Computed values

Formula & Space group & Case & Theory & Remark & Net magnetic moment [μB/atom] \\
\hline
Na2CoC2O6 & P-1, #2 & - & PBE+U & - & 0.00 \\
HfCrN2 & P3m1 & on the lattice of HfWN2 & GGA-PBE & - & 0.60 \\
Ru5Ga3 & Cmmm, #65 & - & GGA-PBEsol & - & 0.25 \\
GdInN2 & R-3m, #166 & (0001) in-plane biaxial strain of +3% & r²SCAN & - & 1.75 \\
MnS2 & Pnnm, #58 & - & rev-vdW-DF2 & not the ground state & 0.31 \\
Sr4FeMoO8 & Cmmm, #65 & - & r²SCAN & - & 0.29 \\
CoPdMn & P-3m1, #164 & - & GGA-PBEsol & not the ground state; doubtful & 1.36 \\
AgNiP2O7 & Cc, #9 & - & r²SCAN & - & 0.18 \\